H at an interstitial site in amorphous In-Si oxide (In:Si = 14:1 at. ratio) by HISS (remark: a learned potential made the glass; not checked against measurements) => inter-sample SD of the (+1/-1) defect transition level from each charge state's minimum-energy site (non-hydride configurations excluded at q = -1) 0.20 eV
interstitial hydrogen in amorphous indium hafnium zinc oxide (In:Hf:Zn = 3:1:2) by HSE06 (relaxed in HSE06) (remark: a learned potential made the glass; not checked against measurements; the RPA puts such levels lower in energy) => inter-sample SD of the (+1/-1) defect transition level from each charge state's minimum-energy site (non-hydride configurations excluded at q = -1) 0.13 eV
interstitial hydrogen in amorphous indium tin zinc oxide (In:Sn:Zn = 1:1:1) by HISS (remark: a learned potential made the glass; not checked against measurements; some of its traps are shallow in r2SCAN, and may ionise in a larger cell) => spread (σ) between samples of the ε(+1/-1) level, each charge at its own most stable site 0.28 eV